Relaxed structures from a DFT study of the etch step (*Ge)3Ge(CH3) + HCl(g) → (*Ge)2GeCl(CH3) + *GeH (HCl breaking the Ge-Ge back bond) on Ge(111), with one H on each top Ge atom

They can include metastable forms and reference structures, such as a clean host or a free molecule. Learned potentials proposed many of the starting structures, and made any amorphous part.

A slab (CGe54H20), relaxed in r2SCAN+rVV10 with the first 27 atoms held:
75
Lattice="11.9997 0 0 -5.9999 10.3921 0 0 0 25" pbc="T T F"
H 0 0 6
H 4 0 6
H 8 0 6
H -2 3.464 6
H 2 3.464 6
H 6 3.464 6
H -4 6.928 6
H 0 6.928 6
H 4 6.928 6
Ge 0 0 7.541
Ge 4 0 7.541
Ge 8 0 7.541
Ge -2 3.464 7.541
Ge 2 3.464 7.541
Ge 6 3.464 7.541
Ge -4 6.928 7.541
Ge 0 6.928 7.541
Ge 4 6.928 7.541
Ge 0 2.309 8.358
Ge 4 2.309 8.358
Ge 8 2.309 8.358
Ge -2 5.773 8.358
Ge 2 5.773 8.358
Ge 6 5.773 8.358
Ge -4 9.237 8.358
Ge 0 9.237 8.358
Ge 4 9.237 8.358
Ge 0.002 2.308 10.795
Ge 4.002 2.307 10.795
Ge 8.002 2.308 10.795
Ge -1.998 5.772 10.795
Ge 2.002 5.771 10.794
Ge 6.001 5.772 10.793
Ge -3.998 9.235 10.795
Ge 0.002 9.236 10.795
Ge 4.002 9.236 10.793
Ge 2.003 1.152 11.612
Ge 6.003 1.152 11.612
Ge 10.003 1.152 11.613
Ge 0.003 4.616 11.612
Ge 4.003 4.617 11.61
Ge 8.003 4.616 11.612
Ge -1.997 8.08 11.613
Ge 2.004 8.08 11.609
Ge 6.002 8.08 11.61
Ge 4.002 4.629 14.048
Ge 2.017 8.073 14.048
Ge 5.992 8.071 14.048
Ge 2.003 1.15 14.053
Ge 6.004 1.152 14.053
Ge 10.004 1.15 14.053
Ge 0.004 4.616 14.052
Ge 8.003 4.616 14.052
Ge -1.995 8.079 14.053
Ge -1.995 3.46 14.833
Ge 2.008 3.461 14.83
Ge 6 3.463 14.83
Ge -3.998 6.926 14.83
Ge 0.01 6.926 14.83
Ge -5.995 10.382 14.831
Ge -1.994 10.388 14.833
Ge 2.005 10.383 14.831
Ge 4.006 6.923 14.884
H -1.993 3.458 16.375
H 2.008 3.461 16.374
H 6.006 3.46 16.374
H -3.995 6.923 16.373
H 0.01 6.922 16.374
H -5.994 10.384 16.375
H -1.992 10.387 16.376
H 2.009 10.384 16.374
C 4.009 6.923 16.861
H 4.142 5.906 17.23
H 3.062 7.315 17.231
H 4.823 7.546 17.23

A slab (CGe54H20), relaxed in r2SCAN+rVV10 with the first 27 atoms held:
75
Lattice="11.9997 0 0 -5.9999 10.3921 0 0 0 25" pbc="T T F"
H 0 0 6
H 4 0 6
H 8 0 6
H -2 3.464 6
H 2 3.464 6
H 6 3.464 6
H -4 6.928 6
H 0 6.928 6
H 4 6.928 6
Ge 0 0 7.541
Ge 4 0 7.541
Ge 8 0 7.541
Ge -2 3.464 7.541
Ge 2 3.464 7.541
Ge 6 3.464 7.541
Ge -4 6.928 7.541
Ge 0 6.928 7.541
Ge 4 6.928 7.541
Ge 0 2.309 8.358
Ge 4 2.309 8.358
Ge 8 2.309 8.358
Ge -2 5.773 8.358
Ge 2 5.773 8.358
Ge 6 5.773 8.358
Ge -4 9.237 8.358
Ge 0 9.237 8.358
Ge 4 9.237 8.358
Ge 0.002 2.308 10.794
Ge 4.002 2.308 10.794
Ge 8.002 2.308 10.794
Ge -1.998 5.772 10.794
Ge 2.002 5.772 10.794
Ge 6.001 5.772 10.794
Ge -3.998 9.236 10.794
Ge 0.002 9.236 10.794
Ge 4.002 9.236 10.794
Ge 2.003 1.152 11.611
Ge 6.003 1.152 11.611
Ge 10.003 1.152 11.611
Ge 0.004 4.617 11.611
Ge 4.003 4.616 11.611
Ge 8.003 4.617 11.611
Ge -1.996 8.081 11.611
Ge 2.004 8.08 11.61
Ge 6.003 8.081 11.61
Ge 4.004 4.626 14.049
Ge 2.015 8.074 14.049
Ge 5.995 8.074 14.048
Ge 2.004 1.151 14.051
Ge 6.005 1.152 14.051
Ge 10.005 1.151 14.051
Ge 0.005 4.616 14.051
Ge 8.004 4.616 14.051
Ge -1.995 8.079 14.051
Ge -1.994 3.46 14.832
Ge 2.008 3.461 14.83
Ge 6.003 3.461 14.83
Ge -3.996 6.926 14.829
Ge 0.009 6.926 14.829
Ge -5.994 10.384 14.83
Ge -1.994 10.388 14.832
Ge 2.006 10.384 14.83
Ge 4.007 6.923 14.871
H -1.992 3.459 16.374
H 2.006 3.458 16.373
H 6.01 3.457 16.373
H -3.991 6.922 16.372
H 0.007 6.921 16.373
H -5.992 10.387 16.374
H -1.991 10.387 16.374
H 2.009 10.388 16.373
C 4.012 6.924 16.839
H 3.106 6.443 17.209
H 4.882 6.378 17.204
H 4.05 7.95 17.207

A slab (CClGe54H21), relaxed in r2SCAN+rVV10 with the first 27 atoms held:
77
Lattice="11.9997 0 0 -5.9999 10.3921 0 0 0 25" pbc="T T F"
H 0 0 6
H 4 0 6
H 8 0 6
H -2 3.464 6
H 2 3.464 6
H 6 3.464 6
H -4 6.928 6
H 0 6.928 6
H 4 6.928 6
Ge 0 0 7.541
Ge 4 0 7.541
Ge 8 0 7.541
Ge -2 3.464 7.541
Ge 2 3.464 7.541
Ge 6 3.464 7.541
Ge -4 6.928 7.541
Ge 0 6.928 7.541
Ge 4 6.928 7.541
Ge 0 2.309 8.358
Ge 4 2.309 8.358
Ge 8 2.309 8.358
Ge -2 5.773 8.358
Ge 2 5.773 8.358
Ge 6 5.773 8.358
Ge -4 9.237 8.358
Ge 0 9.237 8.358
Ge 4 9.237 8.358
Ge 0.003 2.307 10.794
Ge 4.001 2.308 10.795
Ge 8.001 2.305 10.791
Ge -1.997 5.772 10.794
Ge 2.002 5.772 10.794
Ge 6 5.773 10.794
Ge -3.998 9.237 10.795
Ge 0.004 9.235 10.795
Ge 4.001 9.235 10.794
Ge 2.003 1.152 11.617
Ge 6.003 1.152 11.61
Ge 10.002 1.153 11.607
Ge 0.005 4.616 11.612
Ge 4.003 4.616 11.613
Ge 8.002 4.614 11.603
Ge -1.996 8.081 11.612
Ge 2.004 8.079 11.614
Ge 6.003 8.081 11.612
Ge 6.003 1.149 14.049
Ge 10.002 1.15 14.045
Ge 8.003 4.601 14.04
Ge 2.003 1.15 14.059
Ge 0.006 4.615 14.052
Ge 4.003 4.627 14.052
Ge -1.986 8.085 14.054
Ge 2.016 8.074 14.054
Ge 5.987 8.081 14.053
Ge 0 -0.001 14.837
Ge 4.006 0 14.841
Ge -1.992 3.457 14.831
Ge 2.009 3.46 14.835
Ge 6 3.458 14.829
Ge 0.011 6.923 14.835
Ge 8.004 6.918 14.792
Ge 2.005 10.386 14.831
Ge 4.006 6.922 14.88
H 8.015 6.863 16.348
H 8.01 0.001 16.373
H 11.983 0.007 16.376
H 2.006 3.461 16.378
H 6.015 3.456 16.372
H 10.001 3.458 16.373
H 0.006 6.919 16.378
H -1.98 10.39 16.381
C 4.024 6.924 16.848
H 3.121 6.444 17.225
H 4.896 6.379 17.208
H 4.067 7.95 17.215
H -4.054 8.127 17.514
Cl -4.139 9.012 18.452

A slab (CClGe54H21), relaxed in r2SCAN+rVV10 with the first 27 atoms held:
77
Lattice="11.9997 0 0 -5.9999 10.3921 0 0 0 25" pbc="T T F"
H 0 0 6
H 4 0 6
H 8 0 6
H -2 3.464 6
H 2 3.464 6
H 6 3.464 6
H -4 6.928 6
H 0 6.928 6
H 4 6.928 6
Ge 0 0 7.541
Ge 4 0 7.541
Ge 8 0 7.541
Ge -2 3.464 7.541
Ge 2 3.464 7.541
Ge 6 3.464 7.541
Ge -4 6.928 7.541
Ge 0 6.928 7.541
Ge 4 6.928 7.541
Ge 0 2.309 8.358
Ge 4 2.309 8.358
Ge 8 2.309 8.358
Ge -2 5.773 8.358
Ge 2 5.773 8.358
Ge 6 5.773 8.358
Ge -4 9.237 8.358
Ge 0 9.237 8.358
Ge 4 9.237 8.358
Ge 0.003 2.307 10.794
Ge 4.001 2.307 10.794
Ge 8.003 2.306 10.794
Ge -1.996 5.774 10.791
Ge 2.003 5.773 10.793
Ge 6.001 5.773 10.793
Ge -3.998 9.237 10.795
Ge 0.004 9.235 10.794
Ge 4.002 9.235 10.794
Ge 2.003 1.152 11.616
Ge 6.003 1.151 11.611
Ge 10.005 1.151 11.611
Ge 0.003 4.617 11.606
Ge 4.003 4.615 11.61
Ge 8.005 4.617 11.603
Ge -1.996 8.082 11.61
Ge 2.006 8.079 11.614
Ge 6.003 8.08 11.612
Ge 0.005 4.618 14.042
Ge 3.995 4.627 14.049
Ge 8.015 4.622 14.041
Ge -1.993 8.082 14.05
Ge 6.006 1.141 14.053
Ge 10.007 1.15 14.05
Ge 2.005 1.153 14.057
Ge 2.017 8.071 14.055
Ge 5.994 8.073 14.052
Ge -1.99 3.46 14.829
Ge 2 3.463 14.833
Ge 6.009 3.464 14.796
Ge -3.995 6.929 14.829
Ge 0.008 6.925 14.83
Ge -5.993 10.384 14.834
Ge -1.996 10.387 14.841
Ge 2.011 10.383 14.834
Ge 4.008 6.92 14.88
H -1.989 3.465 16.37
H 1.987 3.474 16.372
H 6.055 3.48 16.351
H -3.986 6.917 16.371
H 0.003 6.916 16.372
H -5.996 10.386 16.376
H -1.986 10.377 16.381
H 2.016 10.389 16.377
C 4.014 6.897 16.848
H 3.141 6.354 17.211
H 4.917 6.401 17.205
H 3.99 7.918 17.229
H 4.852 2.959 17.48
Cl 4.083 2.628 18.465

A slab (CClGe54H21), relaxed in r2SCAN+rVV10 with the first 27 atoms held:
77
Lattice="11.9997 0 0 -5.9999 10.3921 0 0 0 25" pbc="T T F"
H 0 0 6
H 4 0 6
H 8 0 6
H -2 3.464 6
H 2 3.464 6
H 6 3.464 6
H -4 6.928 6
H 0 6.928 6
H 4 6.928 6
Ge 0 0 7.541
Ge 4 0 7.541
Ge 8 0 7.541
Ge -2 3.464 7.541
Ge 2 3.464 7.541
Ge 6 3.464 7.541
Ge -4 6.928 7.541
Ge 0 6.928 7.541
Ge 4 6.928 7.541
Ge 0 2.309 8.358
Ge 4 2.309 8.358
Ge 8 2.309 8.358
Ge -2 5.773 8.358
Ge 2 5.773 8.358
Ge 6 5.773 8.358
Ge -4 9.237 8.358
Ge 0 9.237 8.358
Ge 4 9.237 8.358
Ge -3.943 9.27 10.737
Ge -0.015 2.304 10.791
Ge 7.991 2.302 10.795
Ge 4.011 2.353 10.816
Ge -2.011 5.76 10.791
Ge 1.991 5.765 10.815
Ge 5.999 5.789 10.798
Ge 0.042 9.222 10.816
Ge 4.012 9.225 10.798
Ge 6.079 8.126 11.5
Ge 5.994 1.147 11.618
Ge 9.987 1.14 11.614
Ge 2.007 1.165 11.563
Ge -0.014 4.607 11.624
Ge 7.985 4.609 11.614
Ge -1.988 8.078 11.562
Ge 3.996 4.67 11.707
Ge 2.042 8.048 11.704
Ge 6.055 8.106 13.893
Ge 1.937 1.067 13.976
H 4.737 7.341 14.044
Ge -2.1 8.066 13.975
Ge 5.961 1.125 14.058
Ge 9.955 1.12 14.055
Ge -0.048 4.587 14.066
Ge 7.954 4.587 14.055
Ge 3.928 4.559 14.195
Ge 1.923 8.04 14.193
Ge 1.919 3.319 14.809
Ge 9.952 3.428 14.839
Ge -0.157 6.923 14.806
Ge 7.941 6.902 14.798
Ge 5.952 10.339 14.801
Ge -2.054 10.355 14.798
Ge 5.975 3.422 14.887
Ge 1.958 10.377 14.887
Ge 3.257 6.491 15.598
H 1.884 3.187 16.343
H -0.29 6.956 16.34
H 7.966 6.975 16.332
H -2.081 10.336 16.34
H 6.029 10.323 16.335
H 7.969 0.057 16.426
H 6.044 3.39 16.427
H 9.96 3.431 16.381
Cl 4.856 7.414 16.827
H 1.309 5.367 16.922
C 2.222 5.899 17.168
H 1.986 6.793 17.746
H 2.879 5.256 17.754

A slab (CClGe54H21), relaxed in r2SCAN+rVV10 with the first 27 atoms held:
77
Lattice="11.9997 0 0 -5.9999 10.3921 0 0 0 25" pbc="T T F"
H 0 0 6
H 4 0 6
H 8 0 6
H -2 3.464 6
H 2 3.464 6
H 6 3.464 6
H -4 6.928 6
H 0 6.928 6
H 4 6.928 6
Ge 0 0 7.541
Ge 4 0 7.541
Ge 8 0 7.541
Ge -2 3.464 7.541
Ge 2 3.464 7.541
Ge 6 3.464 7.541
Ge -4 6.928 7.541
Ge 0 6.928 7.541
Ge 4 6.928 7.541
Ge 0 2.309 8.358
Ge 4 2.309 8.358
Ge 8 2.309 8.358
Ge -2 5.773 8.358
Ge 2 5.773 8.358
Ge 6 5.773 8.358
Ge -4 9.237 8.358
Ge 0 9.237 8.358
Ge 4 9.237 8.358
Ge -3.946 9.268 10.738
Ge -0.017 2.302 10.792
Ge 7.989 2.301 10.795
Ge 4.009 2.351 10.817
Ge -2.013 5.758 10.792
Ge 1.988 5.764 10.816
Ge 5.997 5.787 10.798
Ge 0.04 9.22 10.817
Ge 4.009 9.224 10.798
Ge 6.076 8.124 11.5
Ge 5.991 1.145 11.62
Ge 9.984 1.139 11.614
Ge 2.004 1.163 11.563
Ge -0.017 4.604 11.624
Ge 7.982 4.607 11.614
Ge -1.991 8.076 11.563
Ge 3.994 4.668 11.707
Ge 2.04 8.046 11.705
Ge 6.05 8.102 13.894
Ge 1.934 1.064 13.976
H 4.732 7.338 14.043
Ge -2.103 8.063 13.976
Ge 5.957 1.122 14.06
Ge 9.952 1.118 14.055
Ge -0.051 4.584 14.067
Ge 7.95 4.585 14.056
Ge 3.925 4.556 14.196
Ge 1.919 8.037 14.193
Ge 1.916 3.316 14.809
Ge 9.948 3.426 14.841
Ge -0.161 6.92 14.808
Ge 7.937 6.9 14.799
Ge 5.949 10.336 14.8
Ge -2.059 10.351 14.801
Ge 5.971 3.42 14.889
Ge 1.955 10.374 14.888
Ge 3.253 6.488 15.598
H 1.88 3.184 16.343
H -0.295 6.954 16.342
H 7.963 6.974 16.333
H -2.086 10.332 16.342
H 6.027 10.32 16.334
H 7.966 0.053 16.428
H 6.041 3.39 16.428
H 9.956 3.429 16.383
Cl 4.853 7.411 16.827
H 1.307 5.36 16.922
C 2.216 5.898 17.168
H 1.973 6.794 17.74
H 2.875 5.263 17.759

A slab (CClGe54H21), relaxed in r2SCAN+rVV10 with the first 27 atoms held:
77
Lattice="11.9997 0 0 -5.9999 10.3921 0 0 0 25" pbc="T T F"
H 0 0 6
H 4 0 6
H 8 0 6
H -2 3.464 6
H 2 3.464 6
H 6 3.464 6
H -4 6.928 6
H 0 6.928 6
H 4 6.928 6
Ge 0 0 7.541
Ge 4 0 7.541
Ge 8 0 7.541
Ge -2 3.464 7.541
Ge 2 3.464 7.541
Ge 6 3.464 7.541
Ge -4 6.928 7.541
Ge 0 6.928 7.541
Ge 4 6.928 7.541
Ge 0 2.309 8.358
Ge 4 2.309 8.358
Ge 8 2.309 8.358
Ge -2 5.773 8.358
Ge 2 5.773 8.358
Ge 6 5.773 8.358
Ge -4 9.237 8.358
Ge 0 9.237 8.358
Ge 4 9.237 8.358
Ge 3.999 2.244 10.737
Ge -0.003 2.325 10.792
Ge 8.006 2.325 10.792
Ge -1.999 5.784 10.795
Ge 2.016 5.769 10.798
Ge 5.986 5.766 10.798
Ge -4.032 9.205 10.817
Ge 0.034 9.208 10.816
Ge 4.002 9.249 10.815
Ge 4.002 4.528 11.499
Ge 1.994 1.143 11.563
Ge 6.009 1.146 11.562
Ge 10.003 1.172 11.624
Ge 0.005 4.637 11.613
Ge 8 4.636 11.613
Ge -1.997 8.092 11.618
Ge 2.051 8.063 11.704
Ge 5.953 8.06 11.706
Ge 4.007 4.559 13.893
Ge 5.964 1.249 13.975
Ge 2.044 1.252 13.976
H 4.01 6.083 14.042
Ge 10.003 1.21 14.066
Ge 0.006 4.674 14.054
Ge 8.003 4.673 14.055
Ge -1.995 8.131 14.059
Ge 1.998 8.17 14.193
Ge 6.015 8.174 14.194
Ge 0.084 0.141 14.809
Ge 4.005 0.066 14.799
Ge 7.925 0.138 14.806
Ge -1.994 3.522 14.838
Ge 2.021 3.531 14.799
Ge 5.992 3.527 14.798
Ge -3.978 6.97 14.886
Ge -0.009 6.971 14.886
Ge 4.007 7.789 15.597
H 4.008 0.098 16.34
H 0.181 0.237 16.343
H 7.83 0.237 16.34
H 2.073 3.472 16.333
H 5.941 3.468 16.332
H -1.992 3.514 16.38
H -3.916 6.925 16.425
H -0.065 6.925 16.425
Cl 4.008 5.942 16.826
H 4.005 10.039 16.92
C 4.002 8.982 17.166
H 3.11 8.739 17.745
H 4.888 8.735 17.752
